r²SCAN+SOC run on Na2CdSTe (11-20) surface (P3m1), 11.4 Å thick film finished: ionization energy = 4.8 eV
hybrid DFT (HSE06) run on SrCuCo2F8 (010) surface (Cmmm), 7.2 Å thick film finished: ionization energy = 7.1 eV
rVV10 run on W4MoS7Se3 (Cm), sheet, 1 layer (remark: doubtful) finished: ionization energy = 5.7 eV
DFT (PBEsol) run on LaY4As5 (C2/m), (110) surface, 7.8 Å film finished: ionization energy = 4.0 eV